r²SCAN, with faces that a learned potential relaxed and DFT didn't gives AlVMoO7 (P-1) an E_form of a 5 nm particle from MLFF-relaxed slabs not re-relaxed in DFT of -2.483 eV atom⁻¹.